Calculated properties

Ge3In2Te9Zn3 in P3m1, trigonal by r2SCAN+rVV10 -> volume 28.2 Å³/atom
KO8Ta3(010) surface in Cmcm, orthorhombic by r2SCAN+rVV10 -> surface energy γ 0.31 J/m²